Calculations on Mg₄SnO₅ (R3̄m) with r²SCAN (remark: doubtful: it includes the strain energy of another functional's geometry) yield an E_form of -2.44 eV/atom.
With GGA-PBE, we obtain for ordered Zr₀.₅Ti₀.₅S₂ (P3̄m1) (remark: doubtful: it includes the strain energy of another functional's geometry) an E_form of -1.38 eV/atom.
Calculations on SnHgS₂ (Pm) with DFT-LDA yield an E_form of -0.61 eV/atom.
Calculations on CuSnAl (Fmmm) with r²SCAN+rVV10 (remark: doubtful: it includes the strain energy of another functional's geometry) yield an E_form of 0.08 eV/atom.
Calculations on SrAl₂TiO₆ (P4/mmm) with GGA-PBEsol (remark: doubtful: it includes the strain energy of another functional's geometry) yield an E_form of -2.67 eV/atom.
Calculations on CuAlTe₂ (R3̄m) with GGA-PBEsol (remark: doubtful: it includes the strain energy of another functional's geometry) yield an E_form of -0.15 eV/atom.
With DFT-LDA, we obtain for Ag₂AlSn (P6̄m2) an E_form of 0.02 eV/atom.
Calculations on ordered Mo₀.₅W₀.₅O₃ (P4mm) with GGA-PBE yield an E_form of -2.04 eV/atom.
With GGA-PBE, we obtain for TaSiC2 (P63mc) (remark: doubtful: it includes the strain energy of another functional's geometry) an E_form of 0.09 eV/atom.
With GGA-PBEsol, we obtain for SrSO₃ (P2₁/m) an E_form of -2.28 eV/atom. Measurements on SrSO3 (phase not stated) find a formation enthalpy of -1177 kJ/mol (298 K).
With DFT-LDA, we obtain for Pd2InSb (Pmn21) (remark: doubtful: it includes the strain energy of another functional's geometry) an E_form of -0.44 eV/atom.
Calculations on B₆N₅P (P6̄m2) with DFT-LDA (remark: doubtful: it includes the strain energy of another functional's geometry) yield an E_form of -0.72 eV/atom.
Calculations on In₃Ga₂AlP₆ (C2) with r²SCAN+D3(BJ) yield an E_form of -0.45 eV/atom.
With r²SCAN+D3(BJ), we obtain for NbPtS₂Se₂ (P6̄m2) an E_form of -0.60 eV/atom.
Calculations on ZnSiN₂ (R3m) with PBE+D3 yield an E_form of -0.51 eV/atom.
With GGA-PBE, we obtain for Zr2CS2 (I4/mmm) (remark: doubtful: it includes the strain energy of another functional's geometry) an E_form of -0.90 eV/atom.